DFT results

an adlayer of chd on Ir(100), 1.86 nm² cell, chd: 1,3-cyclohexadiene by optB88-vdW//rev-vdW-DF2 (remark: not checked against measurements; a forced packing, past saturation) -> mean energy of adsorption per adsorbed species at 3.2 nm⁻² (more negative = stronger binding, zero = unbound) -2.11 eV, mean energy of adsorption per adsorbed species at 4.3 nm⁻² (more negative = stronger binding, zero = unbound) -1.27 eV
an adlayer of CH3 on Al/Ru-terminated RuAl(110), 1.01 nm² cell by optB88-vdW//rev-vdW-DF2 (remark: not checked against measurements) -> mean energy of adsorption per adsorbed species at 1.0 nm⁻² (more negative = stronger binding, zero = unbound) -2.08 eV, mean energy of adsorption per adsorbed species at 3.9 nm⁻² (more negative = stronger binding, zero = unbound) -2.13 eV, mean energy of adsorption per adsorbed species at 5.9 nm⁻² (more negative = stronger binding, zero = unbound) -2.02 eV, mean energy of adsorption per adsorbed species at 7.9 nm⁻² (more negative = stronger binding, zero = unbound) -1.89 eV, mean energy of adsorption per adsorbed species at 8.9 nm⁻² (more negative = stronger binding, zero = unbound) -1.83 eV, mean energy of adsorption per adsorbed species at 9.9 nm⁻² (more negative = stronger binding, zero = unbound) -1.72 eV
an adlayer of NH3 on Al/Cu-terminated θ-CuAl2(101), 1.41 nm² cell by RPBE//rev-vdW-DF2 (remark: not checked against measurements) -> mean energy of adsorption per adsorbed species at 0.7 nm⁻² (more negative = stronger binding, zero = unbound) -0.50 eV, mean energy of adsorption per adsorbed species at 2.8 nm⁻² (more negative = stronger binding, zero = unbound) -0.33 eV, mean energy of adsorption per adsorbed species at 4.3 nm⁻² (more negative = stronger binding, zero = unbound) -0.27 eV, mean energy of adsorption per adsorbed species at 5.7 nm⁻² (more negative = stronger binding, zero = unbound) -0.11 eV, mean energy of adsorption per adsorbed species at 6.4 nm⁻² (more negative = stronger binding, zero = unbound) -0.02 eV
adsorbed layer of NO on Al-terminated NiAl(100), A = 1.0 nm² by rev-vdW-DF2 (remark: not checked against measurements; at best metastable in rev-vdW-DF2; lies above a mixture of thinner and denser layers in rev-vdW-DF2) -> mean energy of adsorption per adsorbed species at 10.0 nm⁻² (more negative = stronger binding, zero = unbound) -3.40 eV
Rh(100) slab with a NO adsorbate layer, A = 1.16 nm² by optB88-vdW//rev-vdW-DF2 -> mean energy of adsorption per adsorbed species at 12.0 nm⁻² (more negative = stronger binding, zero = unbound) -2.44 eV, mean energy of adsorption per adsorbed species at 13.8 nm⁻² (more negative = stronger binding, zero = unbound) -2.32 eV
adlayer of tmeda on Al-terminated Ni2Al3(10-11), 1.21 nm² cell, tmeda: tetramethylethylenediamine by RPBE//rev-vdW-DF2 (remark: not checked against measurements) -> mean energy of adsorption per adsorbed species at 0.8 nm⁻² (more negative = stronger binding, zero = unbound) -0.19 eV, mean energy of adsorption per adsorbed species at 1.7 nm⁻² (more negative = stronger binding, zero = unbound) 0.08 eV, mean energy of adsorption per adsorbed species at 2.5 nm⁻² (more negative = stronger binding, zero = unbound) 0.20 eV
Mo(111) slab with a MoO<sub>2</sub> adsorbate layer, A = 1.2 nm² by rev-vdW-DF2 (remark: not checked against measurements) -> mean energy of adsorption per adsorbed species at 0.8 nm⁻² (more negative = stronger binding, zero = unbound) -7.39 eV, mean energy of adsorption per adsorbed species at 2.5 nm⁻² (more negative = stronger binding, zero = unbound) -7.55 eV, mean energy of adsorption per adsorbed species at 3.3 nm⁻² (more negative = stronger binding, zero = unbound) -7.37 eV, mean energy of adsorption per adsorbed species at 5.0 nm⁻² (more negative = stronger binding, zero = unbound) -7.24 eV, mean energy of adsorption per adsorbed species at 5.8 nm⁻² (more negative = stronger binding, zero = unbound) -6.91 eV, mean energy of adsorption per adsorbed species at 6.7 nm⁻² (more negative = stronger binding, zero = unbound) -6.66 eV